{"formula": "rhombohedral Zn2HfSnO6", "sg": "R3, #146", "case": "uniaxial strain ∥ [11-20]: +0.5%", "xc": "DFT (LDA)", "computed band gap [eV]": 2.64}
{"formula": "rhombohedral Co3NiGeSi3", "sg": "R3, #146", "xc": "revPBE", "average DOS within approximately ±0.2 eV of the Fermi level [states/eV per atom]": 0.394}
{"formula": "trigonal Ge2SbScS5", "sg": "P3m1, #156", "xc": "DFT (LDA)", "remark": "doubtful: it includes the strain energy of another functional's geometry", "ΔEf [eV atom⁻¹]": -0.79}
{"formula": "orthorhombic ordered Nb0.25Ta0.75Si", "sg": "Pmmm, #47", "xc": "DFT-PBEsol", "volume per atom [Å³ per atom]": 15.4}
{"formula": "ZnSnS3", "sg": "R-3", "xc": "PBE+D3(BJ)", "orientationally averaged effective hole mass (harmonic average) [mₑ]": 0.956}
{"formula": "ZrRuN2", "sg": "R-3m", "xc": "HSE06@PBE", "computed band gap [eV]": 1.71}
{"formula": "aluminum nitride", "xc": "HSE03", "computed band gap [eV]": 5.16, "experiment": "band gap = 6.2 eV (wurtzite, 300 K, direct)"}
{"formula": "tetragonal NaLaZr2O6", "sg": "I-42m, #121", "xc": "mBJ", "orientationally averaged effective hole mass (harmonic average) [mₑ]": 1.557}